Relaxed structures from a DFT study of SiMe3Cl adsorbed on fluorinated α-Al2O3(0001), with 5.1 terminal F and 5.1 bridging F per nm²

They can include metastable forms and reference structures, such as a clean host or a free molecule. Learned potentials proposed many of the starting structures, and made any amorphous part.

A slab (Al56C3ClF28H9O70Si), relaxed in r2SCAN+rVV10 with the first 42 atoms held:
168
Lattice="12.5758 0 0 -6.2879 10.891 0 0 0 32" pbc="T T F"
F 8.126 1.446 5.001
F 3.639 3.002 5.001
F -0.848 4.56 5
F 7.23 6.113 5.001
F 2.74 7.672 5
F -1.755 9.225 5
F 6.331 10.783 5
Al 0.031 0.167 6.603
Al 8.114 1.724 6.604
Al 3.624 3.28 6.603
Al -0.867 4.836 6.604
Al 7.217 6.391 6.604
Al 2.726 7.947 6.604
Al -1.766 9.503 6.603
F 8.436 0.029 7.319
F 3.944 1.585 7.319
F -0.547 3.14 7.318
F 7.538 4.697 7.318
F 3.046 6.253 7.318
F -1.444 7.808 7.318
F 6.639 9.364 7.318
O 11.106 0.622 7.385
O 1.325 1.072 7.357
O 6.614 2.178 7.385
O 9.409 2.628 7.357
O 2.123 3.734 7.385
O 4.918 4.184 7.357
O -2.368 5.29 7.385
O 0.427 5.74 7.357
O 5.716 6.846 7.385
O -4.065 7.295 7.357
O 1.225 8.402 7.385
O 4.02 8.852 7.357
O -3.267 9.957 7.385
O -0.472 10.407 7.357
Al 5.508 1.033 8.221
Al 1.017 2.589 8.221
Al 9.102 4.145 8.221
Al 4.61 5.701 8.221
Al 0.118 7.257 8.221
Al -4.372 8.813 8.221
Al 3.712 10.369 8.221
Al 2.663 0.47 8.54
Al 10.746 2.025 8.543
Al 6.257 3.582 8.541
Al 1.764 5.138 8.543
Al -2.726 6.694 8.544
Al 5.355 8.248 8.545
Al 0.867 9.805 8.542
O 4.286 0.115 9.458
O 6.816 0.53 9.482
O 9.61 0.9 9.469
O -0.203 1.666 9.467
O 2.32 2.082 9.488
O 5.12 2.459 9.466
O 7.884 3.223 9.469
O 10.406 3.639 9.491
O 0.628 4.011 9.468
O 3.391 4.778 9.469
O 5.916 5.193 9.489
O 8.714 5.568 9.471
O -1.099 6.329 9.469
O 1.425 6.745 9.489
O 4.218 7.122 9.472
O 6.984 7.888 9.47
O -3.07 8.307 9.484
O -0.269 8.678 9.462
O 2.493 9.446 9.468
O 5.017 9.859 9.487
O -4.763 10.235 9.466
Al 0.013 0.009 10.29
Al 8.099 1.564 10.296
Al 3.608 3.122 10.292
Al -0.88 4.676 10.298
Al 7.202 6.233 10.296
Al 2.704 7.79 10.304
Al -1.779 9.35 10.289
Al 5.379 1.034 10.812
Al 0.887 2.586 10.819
Al 8.973 4.144 10.822
Al 4.475 5.699 10.822
Al -0.014 7.255 10.826
Al -4.502 8.808 10.82
Al 3.57 10.361 10.825
O 11.15 0.511 11.626
O 1.101 0.927 11.647
O 3.868 1.699 11.643
O 6.663 2.075 11.627
O -0.625 3.253 11.65
O 2.173 3.627 11.629
O -2.32 5.185 11.642
O 5.764 6.735 11.633
O -1.536 7.919 11.624
O 1.284 8.284 11.619
O -3.221 9.85 11.627
O -0.701 10.282 11.618
O 8.348 0.134 11.658
O 9.189 2.486 11.653
O 4.697 4.043 11.653
O 7.462 4.806 11.659
O 0.206 5.597 11.662
O 2.967 6.358 11.667
O 8.29 7.151 11.656
O 3.799 8.705 11.653
O 6.56 9.471 11.652
Al 2.737 0.565 12.564
Al 10.816 2.127 12.571
Al 6.322 3.68 12.579
Al 1.83 5.236 12.591
Al -2.642 6.807 12.58
Al 5.418 8.346 12.576
Al 0.903 9.886 12.603
Al 12.456 -0.001 12.88
Al 7.965 1.554 12.887
Al 3.481 3.114 12.883
Al -1.01 4.686 12.898
Al 7.074 6.229 12.89
Al 2.558 7.781 12.905
Al -1.892 9.341 12.882
F -0.317 8.84 13.645
O 6.859 0.431 13.741
O 2.377 1.967 13.721
O 10.464 3.534 13.738
O 5.965 5.087 13.741
O -3.015 8.206 13.732
O 5.066 9.752 13.736
F 9.533 1.015 13.812
O -0.431 1.512 13.754
F 5.044 2.566 13.805
O 7.664 3.074 13.765
F 0.564 4.08 13.798
O 3.17 4.621 13.772
F 8.631 5.676 13.834
O -1.309 6.209 13.778
O 1.468 6.634 13.773
F 4.142 7.231 13.817
O 6.762 7.743 13.765
O 2.279 9.303 13.764
F -4.845 10.348 13.813
O -2.222 10.856 13.755
Al 5.356 0.862 14.515
Al 0.878 2.386 14.505
Al 8.959 3.98 14.5
Al 4.46 5.54 14.508
Al -4.519 8.66 14.498
Al 3.564 10.211 14.508
Al 0 6.976 14.704
F -0.077 8.103 15.925
F 5.322 1.143 16.123
F 0.906 2.453 16.136
F 8.981 4.209 16.123
F 4.431 5.788 16.123
F -4.534 8.892 16.116
F 3.563 10.471 16.121
Cl 0.106 5.302 16.38
H -3.055 6.312 17.005
H -2.194 7.874 17.1
C -2.427 6.95 17.627
Si -0.912 6.055 18.178
H -1.974 3.858 18.438
H 0.618 7.961 18.391
H -3.017 7.214 18.511
C -1.273 4.453 19.026
C 0.36 7.102 19.011
H -0.367 3.865 19.185
H 1.267 6.536 19.224
H -1.728 4.647 20.001
H -0.039 7.472 19.959

A slab (Al56C3ClF28H9O70Si), relaxed in r2SCAN+rVV10 with the first 42 atoms held:
168
Lattice="12.5758 0 0 -6.2879 10.891 0 0 0 32" pbc="T T F"
F 8.126 1.446 5.001
F 3.639 3.002 5.001
F -0.848 4.56 5
F 7.23 6.113 5.001
F 2.74 7.672 5
F -1.755 9.225 5
F 6.331 10.783 5
Al 0.031 0.167 6.603
Al 8.114 1.724 6.604
Al 3.624 3.28 6.603
Al -0.867 4.836 6.604
Al 7.217 6.391 6.604
Al 2.726 7.947 6.604
Al -1.766 9.503 6.603
F 8.436 0.029 7.319
F 3.944 1.585 7.319
F -0.547 3.14 7.318
F 7.538 4.697 7.318
F 3.046 6.253 7.318
F -1.444 7.808 7.318
F 6.639 9.364 7.318
O 11.106 0.622 7.385
O 1.325 1.072 7.357
O 6.614 2.178 7.385
O 9.409 2.628 7.357
O 2.123 3.734 7.385
O 4.918 4.184 7.357
O -2.368 5.29 7.385
O 0.427 5.74 7.357
O 5.716 6.846 7.385
O -4.065 7.295 7.357
O 1.225 8.402 7.385
O 4.02 8.852 7.357
O -3.267 9.957 7.385
O -0.472 10.407 7.357
Al 5.508 1.033 8.221
Al 1.017 2.589 8.221
Al 9.102 4.145 8.221
Al 4.61 5.701 8.221
Al 0.118 7.257 8.221
Al -4.372 8.813 8.221
Al 3.712 10.369 8.221
Al 2.664 0.47 8.541
Al 10.747 2.027 8.542
Al 6.257 3.582 8.544
Al 1.762 5.136 8.545
Al -2.727 6.693 8.542
Al 5.358 8.249 8.54
Al 0.865 9.805 8.543
O 4.291 0.111 9.469
O 6.813 0.527 9.491
O 9.612 0.9 9.468
O -0.201 1.666 9.469
O 2.323 2.082 9.489
O 5.121 2.456 9.471
O 7.884 3.217 9.469
O 10.408 3.633 9.488
O 0.625 4.01 9.472
O 3.39 4.776 9.47
O 5.913 5.195 9.484
O 8.714 5.566 9.462
O -1.1 6.334 9.468
O 1.423 6.747 9.487
O 4.219 7.123 9.466
O 6.981 7.894 9.458
O -3.065 8.309 9.482
O -0.271 8.68 9.469
O 2.492 9.446 9.467
O 5.015 9.862 9.488
O -4.761 10.238 9.466
Al 0.015 0.01 10.292
Al 8.103 1.565 10.298
Al 3.609 3.121 10.296
Al -0.889 4.678 10.304
Al 7.204 6.238 10.289
Al 2.708 7.788 10.29
Al -1.782 9.343 10.296
Al 5.38 1.032 10.822
Al 0.882 2.587 10.822
Al 8.969 4.143 10.826
Al 4.481 5.696 10.82
Al -0.023 7.249 10.825
Al -4.502 8.813 10.812
Al 3.582 10.366 10.819
O 8.358 0.142 11.65
O 11.156 0.515 11.629
O 6.663 2.074 11.642
O 2.171 3.623 11.633
O 7.446 4.807 11.624
O -2.309 5.172 11.619
O 5.762 6.738 11.627
O 8.282 7.17 11.618
O 1.269 8.291 11.626
O 3.796 8.707 11.647
O 6.563 9.478 11.643
O -3.217 9.854 11.627
O 1.105 0.932 11.653
O 3.87 1.695 11.659
O 9.189 2.485 11.662
O -0.626 3.246 11.667
O 4.697 4.04 11.657
O 0.206 5.593 11.652
O 2.967 6.359 11.652
O -1.533 7.913 11.658
O -0.692 10.265 11.653
Al 2.73 0.568 12.579
Al 10.814 2.124 12.591
Al 6.34 3.695 12.581
Al 1.825 5.235 12.576
Al -2.69 6.774 12.603
Al 5.432 8.345 12.564
Al 0.935 9.907 12.57
Al 12.464 0.002 12.884
Al 7.974 1.575 12.898
Al 3.481 3.118 12.89
Al -1.035 4.669 12.905
Al 7.091 6.229 12.883
Al 2.575 7.779 12.88
Al -1.916 9.332 12.887
F 8.666 5.728 13.645
O 6.871 0.422 13.737
O 2.372 1.976 13.741
O 5.967 5.095 13.733
O 1.473 6.641 13.735
O -3.022 8.21 13.741
O 5.072 9.746 13.721
F 9.547 0.968 13.798
O -0.423 1.509 13.772
F 5.038 2.564 13.834
O 7.674 3.098 13.779
O 10.452 3.522 13.773
F 0.549 4.12 13.817
O 3.169 4.631 13.765
O -1.314 6.191 13.764
F 4.138 7.237 13.811
O 6.761 7.744 13.755
F -0.348 8.794 13.811
O 2.264 9.291 13.754
F -4.837 10.345 13.805
O -2.217 10.853 13.765
Al 5.366 0.868 14.499
Al 0.867 2.428 14.509
Al 4.463 5.549 14.498
Al -0.028 7.099 14.508
Al -4.525 8.641 14.516
Al 3.573 10.165 14.505
Al 8.984 3.864 14.704
F 8.913 4.992 15.925
F 5.387 1.094 16.123
F 0.839 2.676 16.123
F 4.444 5.786 16.115
F -0.029 7.36 16.12
F -4.559 8.922 16.124
F 3.601 10.234 16.136
Cl 9.085 2.19 16.381
H 5.929 3.224 16.929
H 6.79 4.782 17.08
C 6.538 3.85 17.582
Si 8.033 2.939 18.162
H 6.944 0.753 18.386
H 9.571 4.833 18.414
H 5.921 4.098 18.451
C 7.64 1.335 18.992
C 9.295 3.973 19.025
H 8.537 0.737 19.163
H 10.194 3.4 19.254
H 7.169 1.528 19.959
H 8.88 4.343 19.967

A slab (Al56C3ClF28H9O70Si), relaxed in r2SCAN+rVV10 with the first 42 atoms held:
168
Lattice="12.5758 0 0 -6.2879 10.891 0 0 0 32" pbc="T T F"
F 8.126 1.446 5.001
F 3.639 3.002 5.001
F -0.848 4.56 5
F 7.23 6.113 5.001
F 2.74 7.672 5
F -1.755 9.225 5
F 6.331 10.783 5
Al 0.031 0.167 6.603
Al 8.114 1.724 6.604
Al 3.624 3.28 6.603
Al -0.867 4.836 6.604
Al 7.217 6.391 6.604
Al 2.726 7.947 6.604
Al -1.766 9.503 6.603
F 8.436 0.029 7.319
F 3.944 1.585 7.319
F -0.547 3.14 7.318
F 7.538 4.697 7.318
F 3.046 6.253 7.318
F -1.444 7.808 7.318
F 6.639 9.364 7.318
O 11.106 0.622 7.385
O 1.325 1.072 7.357
O 6.614 2.178 7.385
O 9.409 2.628 7.357
O 2.123 3.734 7.385
O 4.918 4.184 7.357
O -2.368 5.29 7.385
O 0.427 5.74 7.357
O 5.716 6.846 7.385
O -4.065 7.295 7.357
O 1.225 8.402 7.385
O 4.02 8.852 7.357
O -3.267 9.957 7.385
O -0.472 10.407 7.357
Al 5.508 1.033 8.221
Al 1.017 2.589 8.221
Al 9.102 4.145 8.221
Al 4.61 5.701 8.221
Al 0.118 7.257 8.221
Al -4.372 8.813 8.221
Al 3.712 10.369 8.221
Al 2.664 0.47 8.541
Al 10.747 2.026 8.542
Al 6.257 3.582 8.544
Al 1.762 5.137 8.544
Al -2.727 6.693 8.542
Al 5.358 8.249 8.54
Al 0.866 9.805 8.543
O 4.29 0.111 9.469
O 6.813 0.527 9.491
O 9.611 0.9 9.468
O -0.202 1.667 9.47
O 2.322 2.082 9.489
O 5.121 2.456 9.47
O 7.884 3.217 9.469
O 10.408 3.633 9.488
O 0.625 4.011 9.472
O 3.39 4.776 9.47
O 5.914 5.195 9.485
O 8.713 5.566 9.462
O -1.099 6.335 9.467
O 1.424 6.747 9.487
O 4.22 7.123 9.466
O 6.98 7.894 9.457
O -3.065 8.309 9.482
O -0.271 8.679 9.469
O 2.492 9.445 9.468
O 5.015 9.862 9.488
O -4.762 10.239 9.466
Al 0.014 0.011 10.293
Al 8.102 1.565 10.297
Al 3.609 3.121 10.295
Al -0.89 4.679 10.303
Al 7.204 6.238 10.29
Al 2.709 7.787 10.29
Al -1.782 9.343 10.296
Al 5.378 1.031 10.821
Al 0.88 2.588 10.822
Al 8.969 4.143 10.826
Al 4.483 5.695 10.82
Al -0.022 7.25 10.825
Al -4.504 8.814 10.812
Al 3.581 10.365 10.82
O 11.152 0.518 11.631
O 6.663 2.071 11.64
O 2.169 3.624 11.634
O 7.449 4.802 11.629
O -2.305 5.178 11.612
O 5.764 6.737 11.627
O 8.282 7.17 11.617
O 1.27 8.289 11.627
O 3.797 8.706 11.648
O 6.561 9.479 11.644
O -3.219 9.854 11.627
O 8.357 0.139 11.65
O 1.102 0.933 11.655
O 3.866 1.695 11.655
O 9.187 2.484 11.662
O -0.627 3.248 11.67
O 4.697 4.039 11.653
O 0.207 5.595 11.656
O 2.969 6.359 11.651
O -1.532 7.914 11.658
O -0.693 10.264 11.651
Al 2.729 0.568 12.579
Al 10.807 2.131 12.593
Al 6.339 3.688 12.585
Al 1.83 5.236 12.575
Al -2.69 6.778 12.598
Al 5.433 8.343 12.566
Al 0.933 9.903 12.572
Al 12.459 0.004 12.883
Al 7.97 1.564 12.896
Al 3.482 3.119 12.888
Al -1.035 4.676 12.902
Al 7.093 6.226 12.885
Al 2.58 7.778 12.881
Al -1.916 9.336 12.887
F 8.68 5.731 13.635
O 6.866 0.416 13.738
O 2.371 1.977 13.741
O 5.97 5.09 13.729
O 1.477 6.64 13.736
O -3.022 8.212 13.74
O 5.072 9.746 13.723
F 9.538 0.969 13.805
O -0.431 1.512 13.771
F 5.04 2.567 13.818
O 7.67 3.073 13.789
O 10.439 3.544 13.765
F 0.544 4.118 13.83
O 3.17 4.631 13.765
O -1.313 6.195 13.768
F 4.142 7.233 13.813
O 6.763 7.743 13.755
F -0.347 8.794 13.811
O 2.264 9.289 13.755
F -4.841 10.347 13.805
O -2.217 10.857 13.763
Al 5.364 0.874 14.507
Al 0.865 2.425 14.5
Al 4.471 5.541 14.504
Al -0.024 7.104 14.503
Al -4.525 8.643 14.515
Al 3.571 10.166 14.506
Al 8.961 3.867 14.703
F 8.628 4.969 15.906
F 5.367 1.127 16.121
F 0.82 2.64 16.125
F 4.447 5.769 16.121
F -0.031 7.352 16.119
F -4.552 8.931 16.122
F 3.586 10.242 16.137
Cl 9.401 2.279 16.404
H -0.542 4.302 17.014
H -1.874 5.496 17.031
C -1.362 4.722 17.599
Si 10.068 3.397 18.178
H 7.986 4.688 18.34
H -0.771 1.693 18.524
H -0.914 5.2 18.476
C 8.512 3.981 18.98
C 10.936 2.04 19.087
H 7.845 3.148 19.209
H 10.279 1.189 19.269
H 8.759 4.484 19.918
H -1.289 2.413 20.053

A slab (Al56C3ClF28H9O70Si), relaxed in r2SCAN+rVV10 with the first 42 atoms held:
168
Lattice="12.5758 0 0 -6.2879 10.891 0 0 0 32" pbc="T T F"
F 8.126 1.446 5.001
F 3.639 3.002 5.001
F -0.848 4.56 5
F 7.23 6.113 5.001
F 2.74 7.672 5
F -1.755 9.225 5
F 6.331 10.783 5
Al 0.031 0.167 6.603
Al 8.114 1.724 6.604
Al 3.624 3.28 6.603
Al -0.867 4.836 6.604
Al 7.217 6.391 6.604
Al 2.726 7.947 6.604
Al -1.766 9.503 6.603
F 8.436 0.029 7.319
F 3.944 1.585 7.319
F -0.547 3.14 7.318
F 7.538 4.697 7.318
F 3.046 6.253 7.318
F -1.444 7.808 7.318
F 6.639 9.364 7.318
O 11.106 0.622 7.385
O 1.325 1.072 7.357
O 6.614 2.178 7.385
O 9.409 2.628 7.357
O 2.123 3.734 7.385
O 4.918 4.184 7.357
O -2.368 5.29 7.385
O 0.427 5.74 7.357
O 5.716 6.846 7.385
O -4.065 7.295 7.357
O 1.225 8.402 7.385
O 4.02 8.852 7.357
O -3.267 9.957 7.385
O -0.472 10.407 7.357
Al 5.508 1.033 8.221
Al 1.017 2.589 8.221
Al 9.102 4.145 8.221
Al 4.61 5.701 8.221
Al 0.118 7.257 8.221
Al -4.372 8.813 8.221
Al 3.712 10.369 8.221
Al 2.663 0.47 8.542
Al 10.748 2.026 8.539
Al 6.255 3.581 8.543
Al 1.765 5.138 8.541
Al -2.728 6.694 8.543
Al 5.359 8.25 8.543
Al 0.864 9.804 8.544
O 4.291 0.111 9.467
O 6.813 0.524 9.487
O 9.61 0.9 9.466
O -0.206 1.671 9.458
O 2.325 2.086 9.482
O 5.119 2.456 9.469
O 7.882 3.221 9.468
O 10.405 3.639 9.488
O 0.628 4.015 9.466
O 3.392 4.779 9.469
O 5.915 5.194 9.491
O 8.712 5.567 9.468
O -1.101 6.334 9.47
O 1.424 6.75 9.489
O 4.223 7.123 9.47
O 6.986 7.885 9.469
O -3.066 8.3 9.488
O -0.273 8.678 9.473
O 2.492 9.443 9.47
O 5.016 9.862 9.485
O -4.761 10.233 9.462
Al 0.018 0.015 10.291
Al 8.099 1.564 10.29
Al 3.608 3.12 10.295
Al -0.884 4.679 10.293
Al 7.204 6.233 10.297
Al 2.711 7.789 10.295
Al -1.788 9.347 10.303
Al 5.368 1.027 10.825
Al 0.886 2.591 10.812
Al 8.971 4.142 10.82
Al 4.48 5.699 10.821
Al -0.018 7.256 10.822
Al -4.505 8.811 10.827
Al 3.586 10.362 10.82
O 11.154 0.513 11.627
O 1.096 0.947 11.617
O 6.66 2.066 11.627
O 9.187 2.483 11.648
O -0.625 3.255 11.644
O 2.171 3.631 11.627
O -2.322 5.185 11.631
O 5.765 6.738 11.64
O 1.271 8.291 11.635
O 6.551 9.47 11.63
O -3.203 9.845 11.612
O 8.36 0.136 11.651
O 3.857 1.691 11.658
O 4.697 4.041 11.651
O 7.458 4.806 11.65
O 0.204 5.601 11.655
O 2.969 6.362 11.655
O 8.289 7.152 11.662
O -1.525 7.916 11.67
O 3.799 8.706 11.654
O -0.691 10.262 11.656
Al 2.7 0.554 12.599
Al 10.823 2.119 12.566
Al 6.323 3.68 12.572
Al 1.831 5.236 12.578
Al -2.667 6.799 12.594
Al 5.441 8.355 12.587
Al 0.932 9.904 12.575
Al 12.483 0.002 12.886
Al 7.97 1.555 12.88
Al 3.473 3.113 12.886
Al -1.015 4.671 12.883
Al 7.072 6.231 12.896
Al 2.584 7.786 12.888
Al -1.933 9.344 12.902
F -4.793 10.4 13.637
O 6.867 0.416 13.736
O 2.369 1.989 13.741
O 10.461 3.522 13.724
O 5.968 5.083 13.738
O 1.474 6.644 13.74
O 5.072 9.758 13.73
F 9.532 1.009 13.813
O -0.423 1.52 13.755
F 5.043 2.571 13.811
O 7.654 3.065 13.755
F 0.549 4.124 13.806
O 3.172 4.633 13.763
F 8.64 5.635 13.804
O -1.329 6.18 13.771
F 4.142 7.234 13.819
O 6.773 7.739 13.791
O -3.035 8.211 13.765
F -0.354 8.785 13.832
O 2.273 9.299 13.765
O -2.211 10.863 13.769
Al 5.367 0.882 14.503
Al 0.865 2.42 14.515
Al 8.961 3.942 14.506
Al 4.466 5.541 14.507
Al -0.033 7.091 14.5
Al 3.573 10.209 14.505
Al -4.513 8.531 14.706
F -4.851 9.631 15.909
F 5.361 1.134 16.118
F 0.838 2.708 16.122
F 8.976 4.016 16.138
F 4.469 5.793 16.121
F -0.075 7.302 16.126
F 3.546 10.437 16.121
Cl 8.513 6.945 16.405
H -1.434 9 16.924
H -2.782 10.173 17.015
C -2.233 9.4 17.55
Si -3.333 8.05 18.161
H -1.564 6.37 18.423
H 7.151 9.312 18.389
H -1.752 9.874 18.411
C -2.414 6.698 19.023
C -4.868 8.615 19.016
H -3.052 5.836 19.221
H 7.06 7.774 19.27
H -4.599 9.127 19.944
H -2.032 7.066 19.979

A slab (Al56C3ClF28H9O70Si), relaxed in r2SCAN+rVV10 with the first 42 atoms held:
168
Lattice="12.5758 0 0 -6.2879 10.891 0 0 0 32" pbc="T T F"
F 8.126 1.446 5.001
F 3.639 3.002 5.001
F -0.848 4.56 5
F 7.23 6.113 5.001
F 2.74 7.672 5
F -1.755 9.225 5
F 6.331 10.783 5
Al 0.031 0.167 6.603
Al 8.114 1.724 6.604
Al 3.624 3.28 6.603
Al -0.867 4.836 6.604
Al 7.217 6.391 6.604
Al 2.726 7.947 6.604
Al -1.766 9.503 6.603
F 8.436 0.029 7.319
F 3.944 1.585 7.319
F -0.547 3.14 7.318
F 7.538 4.697 7.318
F 3.046 6.253 7.318
F -1.444 7.808 7.318
F 6.639 9.364 7.318
O 11.106 0.622 7.385
O 1.325 1.072 7.357
O 6.614 2.178 7.385
O 9.409 2.628 7.357
O 2.123 3.734 7.385
O 4.918 4.184 7.357
O -2.368 5.29 7.385
O 0.427 5.74 7.357
O 5.716 6.846 7.385
O -4.065 7.295 7.357
O 1.225 8.402 7.385
O 4.02 8.852 7.357
O -3.267 9.957 7.385
O -0.472 10.407 7.357
Al 5.508 1.033 8.221
Al 1.017 2.589 8.221
Al 9.102 4.145 8.221
Al 4.61 5.701 8.221
Al 0.118 7.257 8.221
Al -4.372 8.813 8.221
Al 3.712 10.369 8.221
Al 2.662 0.47 8.542
Al 10.747 2.026 8.543
Al 6.256 3.582 8.542
Al 1.763 5.137 8.543
Al -2.727 6.693 8.543
Al 5.357 8.249 8.543
Al 0.867 9.805 8.542
O 4.288 0.11 9.464
O 6.814 0.526 9.486
O 9.611 0.901 9.468
O -0.203 1.667 9.469
O 2.321 2.082 9.487
O 5.12 2.456 9.465
O 7.883 3.222 9.468
O 10.407 3.638 9.491
O 0.626 4.012 9.47
O 3.391 4.778 9.467
O 5.916 5.194 9.487
O 8.714 5.567 9.468
O -1.101 6.331 9.47
O 1.423 6.748 9.488
O 4.22 7.123 9.467
O 6.984 7.889 9.467
O -3.068 8.305 9.486
O -0.271 8.678 9.465
O 2.493 9.446 9.467
O 5.017 9.862 9.488
O -4.763 10.235 9.466
Al 0.015 0.01 10.296
Al 8.099 1.566 10.296
Al 3.608 3.121 10.292
Al -0.883 4.677 10.303
Al 7.202 6.233 10.295
Al 2.708 7.79 10.295
Al -1.781 9.345 10.292
Al 5.377 1.03 10.817
Al 0.883 2.587 10.823
Al 8.971 4.142 10.823
Al 4.477 5.699 10.819
Al -0.014 7.252 10.821
Al -4.506 8.809 10.82
Al 3.579 10.366 10.822
O 11.152 0.516 11.632
O 1.101 0.929 11.648
O 3.866 1.696 11.644
O 6.663 2.071 11.624
O 2.169 3.628 11.628
O 4.696 4.042 11.646
O -2.319 5.182 11.639
O 5.763 6.739 11.627
O 8.289 7.153 11.648
O -1.528 7.917 11.647
O 1.274 8.291 11.624
O 3.798 8.708 11.648
O -3.22 9.851 11.625
O -0.696 10.266 11.64
O 8.355 0.139 11.651
O 9.189 2.486 11.654
O -0.626 3.252 11.662
O 7.458 4.807 11.651
O 0.204 5.596 11.657
O 2.967 6.362 11.652
O 6.559 9.475 11.652
Al 2.731 0.57 12.572
Al 10.811 2.127 12.588
Al 6.32 3.681 12.577
Al 1.832 5.238 12.581
Al -2.66 6.796 12.582
Al 5.422 8.35 12.58
Al 0.927 9.902 12.579
Al 12.457 0.005 12.892
Al 7.966 1.558 12.889
Al 3.479 3.118 12.885
Al -1.013 4.676 12.905
Al 7.068 6.231 12.887
Al 2.577 7.784 12.889
Al -1.914 9.343 12.884
O 6.856 0.421 13.731
O 2.373 1.974 13.718
O 10.447 3.536 13.749
O 5.962 5.089 13.732
O 1.47 6.642 13.738
O -3.021 8.203 13.732
O 5.06 9.756 13.734
F 9.531 1.01 13.813
O -0.423 1.522 13.767
F 5.043 2.569 13.796
O 7.657 3.074 13.757
F 0.548 4.115 13.827
O 3.171 4.632 13.761
F 8.637 5.685 13.799
O -1.315 6.197 13.776
F 4.144 7.236 13.802
O 6.764 7.746 13.76
F -0.341 8.802 13.764
O 2.269 9.3 13.754
F -4.841 10.348 13.806
O -2.219 10.858 13.756
Al 5.358 0.873 14.517
Al 0.882 2.416 14.514
Al 8.937 3.99 14.51
Al 4.462 5.54 14.518
Al -0.022 7.116 14.524
Al -4.521 8.654 14.517
Al 3.558 10.199 14.52
F 5.347 1.158 16.118
F 0.958 2.604 16.128
F 8.845 4.287 16.111
F 4.444 5.811 16.121
F -0.007 7.581 16.084
F -4.535 8.912 16.123
F 3.527 10.421 16.13
H -1.463 5.099 16.627
H 9.997 2.195 17.036
H 0.203 4.624 17.075
H -0.924 1.639 17.372
C -0.765 4.951 17.458
C 10.752 2.065 17.816
H -0.628 5.915 17.948
H 10.357 1.338 18.527
Si -1.46 3.69 18.647
H 8.825 4.564 18.812
C 9.625 4.357 19.527
Cl 0.017 3.336 20.062
H -2.714 5.283 20.053
H 9.251 3.641 20.26
